First-principles data

intermetallic MoFe₅ in F-43m by r²SCAN (remark: metallic, and in good metals electrons carry most of the heat) -> Pugh's ductility index (B/G) 1.74, longitudinal acoustic velocity 5.70 km s⁻¹, transverse wave speed cT 3.25 km s⁻¹, mean acoustic wave velocity 3.61 km s⁻¹, Debye temperature θD 464 K, lower limit of lattice thermal conductivity 1.3 W/(m K)